Rh (space group Fm-3m), cleavage through a sheet of Mo on Rh sites in the (111) plane, 4.0 Mo per nm² or 1 per 4 primitive cells of the plane, neutral cell, cut between atomic planes 2.19 Å apart | r2SCAN meta-GGA (remark: not checked against measurements; r2SCAN probably overstates the clean faces' magnetism) | energy per unit cross-sectional area to cleave into two relaxed surfaces 4.82 J/m²